First-principles data

| Formula | Symmetry | System | Method | Result | lab value |
|---|---|---|---|---|---|
| tetragonal InP | P42/mnm | - | r2SCAN | cell length a 7.201 Å; unit-cell parameter c 4.184 Å; volumetric mass density 4.463 g/cm^3; mean nearest-neighbour distance 2.536 Å; avg. distance from P to its 4 NNs 2.562 Å | InP (F-43m): density = 4.79 g/cm³ (300 K) |
| orthorhombic Mg2SiO4 | Cmc21 | Cu_Si, 1 in 6 | HSE06 | cell length a 2.780 Å; unit-cell parameter b 9.410 Å; unit-cell parameter c 9.362 Å; mean distance between the dopant and its 6 nearest neighbours 1.918 Å; volume change per atom 1.209 % | - |
| trigonal Cu2Al3 | P-3m1 | Zr_Cu, 1 in 18 | r2SCAN | cell length a 4.154 Å; unit-cell parameter c 5.069 Å; mean distance between the dopant and its 11 nearest neighbours 2.773 Å; volume change per atom 3.384 % | - |
| trigonal Hf5TaC2 | P3m1 | - | r2SCAN | cell length a 3.205 Å; unit-cell parameter c 15.58 Å | - |
| monoclinic SrNb2V2O11 | Cm | Sn_V (site 1 of 2), 1 in 4 | HSE06 | cell length a 9.516 Å; unit-cell parameter b 5.631 Å; unit-cell parameter c 9.553 Å; mean distance between the dopant and its 4 nearest neighbours 1.928 Å; volume change per atom 2.043 % | - |
| FrTl2F7 | Cmmm | - | r2SCAN | cell length a 6.847 Å; unit-cell parameter b 11.73 Å; unit-cell parameter c 4.397 Å | - |
| chalcopyrite-ordered In0.5Ga0.5As | - | - | r2SCAN | cell length a 5.899 Å; unit-cell parameter c 11.70 Å | - |
| hexagonal Zr3FeAl3Si2 | P-62m | - | r2SCAN | cell length a 6.597 Å; unit-cell parameter c 3.930 Å | - |
| orthorhombic Rh5GaS8 | F222 | Se_S (next to 1 Ga and 3 Rh), 1 in 16 | r2SCAN | cell length a 9.456 Å; unit-cell parameter b 10.13 Å; unit-cell parameter c 10.13 Å; mean distance between the dopant and its 4 nearest neighbours 2.462 Å; volume change per atom 0.930 % | - |
| ε-InSe | P-6m2 | Cd substituting for Se (site 1 of 2), 1 in 16 | r2SCAN+D3(BJ) | cell length a 4.038 Å; unit-cell parameter c 16.57 Å; mean distance between the dopant and its 3 nearest neighbours 2.906 Å; volume change per atom -1.095 % | - |
| monoclinic ZrTi2WC4 | C2/m | - | r2SCAN | cell length a 10.35 Å; unit-cell parameter b 3.132 Å; unit-cell parameter c 5.436 Å; volumetric mass density 8.025 g/cm^3; mean nearest-neighbour distance 2.175 Å; β angle of the conventional unit cell 100.3 degrees | - |
| monoclinic YCoF5 | C2/c | O_F (2-fold site), 1 in 20 | r2SCAN | cell length a 8.914 Å; unit-cell parameter b 6.654 Å; unit-cell parameter c 7.502 Å; mean distance between the dopant and its 2 nearest neighbours 1.942 Å; volume change per atom -0.747 % | - |